{"compound": "gallium aluminum nitride Ga3AlN4", "space_group": "#25", "system": "C_N (next to 1 Al and 3 Ga), 1 of 16 replaced", "method": "MACE-MPA-0+D3(BJ) (machine-learned potential)", "ΔE_sub [eV]": 3.07}
{"compound": "damiaoite (PtIn2)", "system": "Ru_Pt, 1 of 8 replaced", "method": "r2SCAN", "remark": "doubtful", "ΔE_sub [eV]": 1.87}
{"compound": "Mg3Rh2PdIn3", "space_group": "P-62m", "system": "Co substituting for Rh, 1 in 6", "method": "r2SCAN", "ΔE_sub [eV]": 1.67}
{"compound": "antiferrodistortive SrTiO3", "system": "F_O (6-fold site), 1 of 24 replaced", "method": "PBEsol", "ΔE_sub [eV]": -0.53}
{"compound": "wurtzite BP", "space_group": "#186", "system": "Pt_B, 1 of 36 replaced", "method": "PET-MAD-S 1.6 (machine-learned potential)", "ΔE_sub [eV]": 3.20}
{"compound": "Y4CuSeS2", "space_group": "#10", "system": "Te_Se, 1 of 4 replaced", "method": "PBEsol", "ΔE_sub [eV]": 1.32}
{"compound": "magnesium lanthanum antimonide Mg8LaSb6", "space_group": "#148", "system": "Pb_Sb, 1 of 12 replaced", "method": "PET-OMAD-S (machine-learned potential)", "ΔE_sub [eV]": 1.00}
{"compound": "scandium platinum germanide Sc2Pt5Ge", "space_group": "#55", "system": "Hf_Sc, 1 of 8 replaced", "method": "HSE06", "ΔE_sub [eV]": 0.75}
{"compound": "Pt3TeSSe4", "space_group": "#156", "system": "Bi_Se (site 4 of 4), 1 of 16 replaced", "method": "r2SCAN", "remark": "doubtful: it includes the strain energy of another functional's geometry", "ΔE_sub [eV]": 0.32}
{"compound": "Pt7Ag5 intermetallic", "space_group": "#10", "system": "Pd_Ag (next to 5 Ag and 7 Pt), 1 of 10 replaced", "method": "r2SCAN", "ΔE_sub [eV]": -0.19}
{"compound": "Sc2RhGa8 intermetallic", "space_group": "#65", "system": "Ta_Sc, 1 of 6 replaced", "method": "HSE06", "remark": "doubtful: it includes the strain energy of another functional's geometry", "ΔE_sub [eV]": 1.87}
{"compound": "Ag2CdZn3Ga2S8", "space_group": "#1", "system": "Te_S (site 2 of 8), 1 of 16 replaced", "method": "LDA", "remark": "doubtful: it includes the strain energy of another functional's geometry", "ΔE_sub [eV]": 1.18}
{"compound": "potassium iridium oxide K3Ir2O6", "space_group": "#148", "system": "Ba_K, 1 of 12 replaced", "method": "LDA", "remark": "doubtful: it includes the strain energy of another functional's geometry", "ΔE_sub [eV]": -2.37}
{"compound": "Ti2Ni", "space_group": "Fd-3m", "system": "Lu substituting for Ti (14-fold site), 1 in 16", "method": "HSE06", "remark": "doubtful: it includes the strain energy of another functional's geometry", "ΔE_sub [eV]": 1.00}
{"compound": "cesium strontium tin sulfide Cs2SrSn2S4", "space_group": "#12", "system": "Tl_Sn, 1 of 6 replaced", "method": "r2SCAN", "ΔE_sub [eV]": 0.38}
{"compound": "Nb4SiC2P", "space_group": "P-6m2", "system": "Sn substituting for Si, 1 in 4", "method": "PET-OMAD-S (machine-learned potential)", "ΔE_sub [eV]": 0.74}
{"compound": "Hf3Zr3CN3", "space_group": "#1", "system": "Sn_Zr (next to 2 C and 4 N), 1 of 9 replaced", "method": "PET-MAD-S 1.6 (machine-learned potential)", "ΔE_sub [eV]": 5.47}
{"compound": "TiSe2O6", "space_group": "#146", "system": "Bi_Ti, 1 of 4 replaced", "method": "rVV10", "ΔE_sub [eV]": 6.13}
{"compound": "Mo", "space_group": "Im-3m", "system": "Si substituting for Mo, 1 in 32", "method": "r2SCAN", "remark": "doubtful", "ΔE_sub [eV]": -0.57}
{"compound": "Cs2Ge3Te5", "space_group": "C2/m", "system": "Ba substituting for Cs, 1 in 6", "method": "r²SCAN+rVV10", "remark": "doubtful: it includes the strain energy of another functional's geometry", "ΔE_sub [eV]": -1.41}
{"compound": "NiCu3 intermetallic", "space_group": "#123", "system": "Mn_Cu (next to 8 Cu and 4 Ni), 1 of 24 replaced", "method": "SevenNet-l3i5 (machine-learned potential)", "ΔE_sub [eV]": 0.28}
{"compound": "LaMn4Al8", "space_group": "C2/m", "system": "Pb substituting for Al (10-fold site), 1 in 16", "method": "BEEF-vdW", "remark": "not the ground state; doubtful: it includes the strain energy of another functional's geometry", "ΔE_sub [eV]": 1.81}
{"compound": "Ta2Si", "space_group": "I4/mcm", "system": "V substituting for Si, 1 in 8", "method": "MACE-MPA-0 (machine-learned potential)", "ΔE_sub [eV]": 1.97}
{"compound": "In2SiO5", "space_group": "#2", "system": "Ga_In (site 4 of 4), 1 of 8 replaced", "method": "PBEsol", "ΔE_sub [eV]": -0.57}